Computed values

Task: estimate the r²SCAN result for the (001) surface of antiferroelectric orthorhombic lead hafnium oxide.
Answer: γ_surf 0.87 J/m^2

Task: estimate the r²SCAN result for the (10-10) surface of Zr3Ru2CuIn3 (P-62m).
Answer: γ_surf 1.66 J/m^2

Q: What does r2SCAN+rVV10 give for the (11-20) surface of Ag3BiO3 (#161)?
A: The γ_surf is 0.68 J/m^2.

Q: What does r²SCAN give for the (211) surface of antifluorite Be2B (Fm-3m)?
A: The γ_surf is 1.72 J/m^2.

Task: estimate the r²SCAN result for the (110) surface of Sm3Ni2B2N3 (#139) (ISPIN = 1).
Answer: γ_surf 1.36 J/m^2

Task: estimate the r²SCAN result for the (0001) surface of NiPd3O8 (#166) (ISPIN = 1) (remark: may be polar).
Answer: γ_surf 1.64 J/m^2

Task: estimate the r²SCAN result for the (01-12) surface of Bi4CuSnIr7Te3Se8 (#146) (remark: may be polar).
Answer: γ_surf 0.92 J/m^2

Q: What does r²SCAN give for the (01-11) surface of Pd2Ga2Al (#164)?
A: The γ_surf is 1.14 J/m^2.

Q: What does r²SCAN give for the (111) surface of Zr4O5N2 (#9)?
A: The γ_surf is 1.16 J/m^2.

Task: estimate the r2SCAN+rVV10 result for the (112) surface of MgRu2O8 (P1) (remark: perhaps lowered by a distortion).
Answer: γ_surf 0.35 J/m^2

Q: What does r²SCAN give for the (01-18) surface of Co7Pt6 (#166)?
A: The γ_surf is 2.07 J/m^2.

Task: estimate the r2SCAN+rVV10 result for the (100) surface of PtGeSe (#198).
Answer: γ_surf 1.31 J/m^2